First-principles data

ZrTi3Si3Ge (Pm); vdW-DF3-opt1; average DOS within approximately ±0.2 eV of the Fermi level: 0.390 states/eV per atom